Simulation summary

NbFe₂In (Fm-3m, no. 225)
functional: PBEsol
lattice constant a: 6.053 Å

BaTiBi₃ (P6₃/mmc, no. 194), Sr on the Ba site (Sr_Ba), 1 out of 6
functional: HSE06
D(E) averaged from about 0.4 eV below to about 0.4 eV above E_F: 0.486 states/eV per atom